Calculations on β-MgAgSb ((100) biaxial strain, ε = +1.5%) with HSE06 hybrid DFT yield a lowest optical phonon at the zone centre (negative if imaginary) of 41.30 cm⁻¹.

With r2SCAN meta-GGA, we obtain for ZrSi2-type HfGe2 a lowest optical phonon at the zone centre (negative if imaginary) of 77.43 cm⁻¹.

Calculations on rhombohedral V6Mo [R-3, #148] ((0001) biaxial strain, ε = +1.5%) with DFT (PBEsol) yield a lowest optical phonon at the zone centre (negative if imaginary) of 159.2 cm⁻¹.

With r2SCAN meta-GGA, we obtain for Ba4MgTe5 [I4/mmm] a lowest optical phonon at the zone centre (negative if imaginary) of -135.7 cm⁻¹.

With DFT (PBEsol), we obtain for tetragonal W2RhAg [I4/mmm, #139] a lowest optical phonon at the zone centre (negative if imaginary) of 119.2 cm⁻¹, a resistivity from phonons at 300 K (in the basal plane) of 36.07 μΩ cm, a resistivity from phonons at 300 K (along c) of 53.86 μΩ cm, an electron-phonon coupling constant λ of 1.024 and an electrons' mean free path at 300 K of 2.896 nm.

Calculations on Al3PSb2 [P3m1] with SevenNet-l3i5 (machine-learned potential) yield a lowest optical phonon at the zone centre (negative if imaginary) of 32.03 cm⁻¹.

Calculations on monoclinic VCdI4 [C2/m, #12] with r2SCAN+D3(BJ) yield a lowest optical phonon at the zone centre (negative if imaginary) of 52.27 cm⁻¹.

Calculations on cubic Zn4Te3O [P-43m, #215] with rVV10 yield a lowest optical phonon at the zone centre (negative if imaginary) of 55.50 cm⁻¹.

Calculations on hexagonal Zn3Si [P6_3/mmc, #194] with DFT (PBEsol) yield a lowest optical phonon at the zone centre (negative if imaginary) of 44.72 cm⁻¹.

With DFT (PBEsol), we obtain for tetragonal MgAgZn2 [I4/mmm, #139] a lowest optical phonon at the zone centre (negative if imaginary) of 117.3 cm⁻¹, a resistivity from phonons at 300 K (in the basal plane) of 5.758 μΩ cm, a resistivity from phonons at 300 K (along c) of 10.48 μΩ cm, an electron-phonon coupling constant λ of 0.321 and an electrons' mean free path at 300 K of 16.71 nm.

With PET-MAD-S 1.6 (machine-learned potential), we obtain for hexagonal Sc4InAl [P-6m2, #187] a lowest optical phonon at the zone centre (negative if imaginary) of 76.03 cm⁻¹.

With HSE06 hybrid DFT, we obtain for rhombohedral Cd2Fe3Si [R-3m, #166] ((0001) biaxial strain, ε = +0.8%) a lowest optical phonon at the zone centre (negative if imaginary) of 103.8 cm⁻¹.